Experiment gives CrMnAs (Cu2Sb type, P4/nmm) an ordered moment of 0.41 μB (for Cr, M(I) site, mainly Cr) and an ordered moment of 3.14 μB (for Mn, M(II) site, mainly Mn). At the r2SCAN meta-GGA level, chromium manganese arsenide (CrMnAs) [F-43m, No. 216] shows a site moments (Cr) of 3.25 μB, a site moments (Mn) of -3.32 μB and a site moments (As) of -0.04 μB.
According to r2SCAN meta-GGA, Gd$_{2}$Ir$_{2}$Be intermetallic [Immm, No. 71] has a site moments (Gd) of 7.09 μB and a site moments (Ir) of -0.08 μB.
According to r2SCAN+rVV10, rubidium lithium chromium sulfide (Rb$_{2}$LiCrS$_{4}$) [Fddd, No. 70] has a site moments (Cr) of 1.11 μB and a site moments (S) of -0.05 μB.
According to r2SCAN meta-GGA, Mn$_{4}$FeRh$_{5}$ intermetallic [P4/mmm, No. 123] has a site moments (Fe) of 3.46 μB.